Computed values

Ga diffusion in Rh (bulk)
functional: PBEsol
remark: the same calculation in r2SCAN missed its lab check
energy of the substitutional Ga above the most stable state of Ga there: 0.00 eV
energy of the pair of substitutional Ga and a vacancy on Rh sites above the most stable state of Ga there: 1.93 eV

HfO<sub>2</sub> on SiO<sub>2</sub> (both amorphous), added O atom (bonded to 1 Si at 1.60 Å and 1 Hf at 1.96 Å with an angle of 128°; 1.4 Å into the amorphous SiO2 from the interface) at interstitial O (charge -2; 1.4 Å into the amorphous SiO2 from the interface) in a stack
functional: r²SCAN ΔSCF on HSE06 geometries
remark: atoms' shifts narrowly missed their lab check; one small model of the interface; includes a wider rearrangement of the stack; includes this model's interface dipole
core-level O 1s binding-energy shift (relative to the mean line inside the amorphous HfO2 without the defect): 0.37 eV

reaction Si3H8* → SiH3SiH2* + SiH3* on Si-terminated PtSi(011) (axes b < a < c) precovered with 6.3 Cl per nm², 1.58 nm² cell
functional: harmonic transition-state theory on RPBE//rev-vdW-DF2
remark: the reactant is unbound in this method, so this means little
log10 of the forward rate constant in s⁻¹ (200 °C): -18.6
log10 of the forward rate constant in s⁻¹ (300 °C): -13.4
log10 of the forward rate constant in s⁻¹ (400 °C): -9.7

aluminum antimonide (AlSb) in F-43m, tellurium on the antimony sublattice at the Al-core 30° Shockley partial dislocation, Burgers vector 1/6⟨112⟩, line along ⟨110⟩, glide plane (111), core structure: glide set, with its core atoms paired along the line, one defect per 17.5 Å of line
functional: HSE06 on r²SCAN geometries
remark: not checked against measurements
most stable charge state (at the core, Fermi level at mid-gap): 1 e
most stable charge state (in the bulk, Fermi level at mid-gap): 1 e

a Si vacancy near the interface of Al2O3 on 4H-SiC(0001), 3.3 Å into the 4H-SiC from interface 1, the Si face, (0001), of 4H-SiC against Al2O3, at a site bonded to 4 C
functional: HSE06
remark: one site in one model; a metastable level; the defect moves or rebonds away from this site; this method missed its lab check
vertical level above valence band of 4H-SiC (charge +1 to 0): 2.69 eV
relaxation energy after the vertical transition (charge +1 to 0): 0.58 eV
vertical level above valence band of 4H-SiC (charge 0 to +1): 1.54 eV
relaxation energy after the vertical transition (charge 0 to +1): 0.57 eV
mass-weighted displacement ΔQ between the charge states (+1/0): 2.0 amu^½ Å

a-In-Ga-O (cation ratio In:Ga = 1:2), O atom (bonded to 2 Ga; to 1 In and 2 Ga without the defect; 2.67 Å from the defect) at an O vacancy holding one H (charge -1; as H on metal; the missing O was bonded to 2 In and 1 Ga; nearest metals Ga at 1.6 Å, In at 2.4 Å, In at 2.5 Å, Ga at 3.2 Å and Ga at 3.4 Å)
functional: r2SCAN
remark: not checked against measurements; a learned potential made the glass; metals trap two of the electrons, and in HSE06 such forms are almost never as stable as charge +1; includes a lasting rearrangement of the glass; without the cell's charged background, about 0.2 eV higher per unit of positive charge; with the core hole its sign may differ
initial-state O 1s binding-energy shift (relative to its element's mean in the defect-free film): -0.57 eV
initial-state O 1s binding-energy shift (relative to the same atom without the defect): -0.92 eV

bare bixbyite Y2O3(111), ligand transfer O* + SO2Cl2 → O-SO2Cl* + Cl*, which hands Cl to a top Y atom (originally bonded to 5 O), 1.94 nm² cell
functional: transition-state theory on ωB97M-V//r²SCAN+rVV10
remark: not checked against measurements; a barrierless path may exist; a higher saddle may lie on the way; the saddle covers only a later part of the step
log10 of the rate constant of crossing the barrier in s⁻¹ (from the adsorbed state, 150 °C): 8.6
log10 of the rate constant of crossing the barrier in s⁻¹ (from the adsorbed state, 250 °C): 9.4
log10 of the rate constant of crossing the barrier in s⁻¹ (from the adsorbed state, 350 °C): 10.0

gas-phase reaction TiF<sub>2</sub>I<sub>2</sub> + HF → TiF<sub>3</sub>I + HI
functional: transition-state theory with Eckart tunneling on ωB97M-V//ωB97X-D3(BJ)
remark: this method missed its lab check on rates
log10 of the rate constant in cm³ molecule⁻¹ s⁻¹ (100 °C, high-pressure limit): -16.7
log10 of the rate constant in cm³ molecule⁻¹ s⁻¹ (200 °C, high-pressure limit): -15.9
log10 of the rate constant in cm³ molecule⁻¹ s⁻¹ (300 °C, high-pressure limit): -15.4
log10 of the rate constant in cm³ molecule⁻¹ s⁻¹ (400 °C, high-pressure limit): -14.9

adsorbate-free Ir(111), band of the symmetric C-H stretch of CH2 bonded to two Ir (one mode per cell) at the reacting site after the step Me* → CH2* + H* (earlier: Me is adsorbed alone), 1.0 nm² cell
functional: r²SCAN+rVV10
remark: other bonds also changed, which the equation doesn't show; the product may have lower forms
mean length of the stretching bonds: 1.096 Å
Cartesian force constant between the bond's two atoms (along the bond): 29.5 eV/Å²

formation of neutral Cl and a weakly bound [SbCl<sub>2</sub>(thf)]⁻ fragment cluster by DEA to SbCl<sub>3</sub>(thf) in the gas phase, thf: tetrahydrofuran
functional: B2GP-PLYP-D3(BJ)//ωB97X-D3(BJ)
remark: not checked against measurements
thermochemical threshold energy at 0 K: 1.62 eV

otherwise adsorbate-free AlAs(110) surface, reaction PHC(CH3)3* → PH* + H* + CH2C(CH3)2(g) (β-hydride elimination; the group's β H atom goes to a surface As atom that is bonded to its site) at two bonded surface atoms (Al-PHC(CH3)3 and As-H), 1.36 nm² cell
functional: transition-state theory on HSE06-D3(BJ)//r²SCAN+rVV10
remark: not checked against measurements; a lower path may exist; its electronic state is in doubt
log10 of the rate constant of crossing the barrier in s⁻¹ (400 °C): -8.6
log10 of the rate constant of crossing the barrier in s⁻¹ (550 °C): -4.4
log10 of the rate constant of crossing the barrier in s⁻¹ (700 °C): -1.5

HfO2/SiO2 on Si(001), O vacancy (charge 0; 0.1 Å into the amorphous HfO2 from the SiO2/HfO2 interface nearest the channel's upper face; nearest its centre are Si at 1.3 Å, O at 1.7 Å and Hf at 2.1 Å) in a stack
functional: PBEsol on HSE06 geometries
remark: atoms' shifts narrowly missed their lab check; one small model of the interface; includes a wider rearrangement of the stack; atoms move off their sites
initial-state O 1s binding-energy shift caused by the defect (one atom 3.1 Å from the defect's centre): -0.19 eV
initial-state Si 2p binding-energy shift caused by the defect (one atom 3.3 Å from the defect's centre): 0.34 eV
initial-state O 1s binding-energy shift caused by the defect (one atom 3.3 Å from the defect's centre): -0.43 eV
initial-state O 1s binding-energy shift caused by the defect (one atom 3.5 Å from the defect's centre): 0.01 eV
initial-state Hf 4f binding-energy shift caused by the defect (one atom 3.5 Å from the defect's centre): 0.47 eV